Task: estimate the r2SCAN+rVV10 result for La$_{4}$O$_{4}$SeS$_{2}$ in Amm2, orthorhombic.
Answer: modulus of elasticity in shear 35 GPa and tensile modulus 92 GPa

Task: estimate the r2SCAN+rVV10 result for La$_{4}$Cu$_{2}$O in I4/mmm, tetragonal.
Answer: modulus of elasticity in shear 23 GPa and tensile modulus 63 GPa